## Sb in place of P at the interface of In0.5Al0.5P on In0.5Ga0.5P(001), 1.55×10¹⁴ per cm²
HSE06 hybrid DFT results
segregation energy (from the interior of In0.5Ga0.5P): 0.00 eV
segregation energy (from the interior of In0.5Al0.5P): -0.17 eV
partition energy (inside In0.5Al0.5P less inside In0.5Ga0.5P): 0.17 eV
shift of the band offsets (In0.5Al0.5P less In0.5Ga0.5P): 0.00 eV

## TaNi₂(110)/HfGeTe₄(010) junction
r2SCAN+rVV10 results
remark: this method failed a lab check: work of separation
work of separation: 1.80 J/m²

## MoP(101̄1)/CrN(100) junction
r2SCAN+rVV10 results
remark: this method failed a lab check: work of separation
work of separation: 2.80 J/m²

## Ir(111) coating on tetragonal zirconia-structured HfO₂(001)
r2SCAN+rVV10 results
remark: this method failed a lab check: a work of adhesion's change between two substrates
work of separation: 1.29 J/m²
work of adhesion (at most twice the metal's surface energy): 1.29 J/m²
contact angle: 124 degrees

## CuZn(110) on TaN(10−11) (ε-TaN structure)
r2SCAN+rVV10 results
work of separation: 2.44 J/m²
work of adhesion (at most twice the metal's surface energy): 2.44 J/m²
contact angle: 59 degrees
spacing: 1.67 Å

## KTaₓNb₁₋ₓO₃ (x = 0.25)/PbHfO₃ interface grown on KTa₀.₂₅Nb₀.₇₅O₃(001)
a dielectric-dependent hybrid + SOC results
hole barrier from the first layer into the second: -0.737 eV
calculated first layer's gap: 3.019 eV
calculated second layer's gap: 3.055 eV

## Ag(111) coating on baddeleyite-structured ZrO₂(111)
r2SCAN+rVV10 results
remark: this method failed a lab check: a work of adhesion's change between two substrates
work of separation: 0.68 J/m²
work of adhesion (at most twice the metal's surface energy): 0.68 J/m²
contact angle: 117 degrees
observed: Ag on ZrO2: work of adhesion 0.43 J/m² (liquid metal)

## P63/mmc BN(0001) on P-6m2 WC(11-20)
r2SCAN+rVV10 results
remark: this method missed its lab check
static permittivity of the film along the normal: 3.25